compound  space group  system  functional  result
Ga6AlP4As3  Imm2  Sn substituting for Ga (site 6 of 6), 1 in 12  r2SCAN  length of lattice vector a 3.959 Å; lattice parameter b 3.939 Å; average distance from the dopant site to its 4 nearest neighbors 2.564 Å; relative change in volume per atom 2.074 %
RbUAuTe3  Cmcm  -  PBEsol  length of lattice vector a 4.309 Å; lattice parameter b 16.20 Å; c-axis length 11.13 Å; mass per unit volume 7.721 g/cm^3; mean nearest-neighbour (NN) spacing 2.932 Å; closest atom–atom distance 2.723 Å
Pb5SnSe3Te3  Cm, #8  -  r2SCAN  length of lattice vector a 14.86 Å; lattice parameter b 4.474 Å; c-axis length 12.76 Å
cadmium germanium diphosphide chalcopyrite  -  Pd incorporated on the Ge sublattice (Pd_Ge), 6.25% Pd  r2SCAN  length of lattice vector a 5.753 Å; c-axis length 10.85 Å; average distance from the dopant site to its 4 nearest neighbors 2.325 Å; relative change in volume per atom -0.043 %